Calculated properties

According to HSE06 ΔSCF on r2SCAN+rVV10 geometries, a surface Zr atom (bonded to 6 O, and to N of the adsorbate; 0.8 Å below the adsorbate-free surface's top heavy atom; one of 2 alike) beside intact adsorbed Zr(NEtMe)4 on pristine monoclinic ZrO2(-111) (θ = 0.75 nm⁻²) (remark: its lab check passed, but had no case like this; less sure for a transition metal in a compound) has a Zr 3d5/2 core-level shift with respect to the substrate line of -0.30 eV.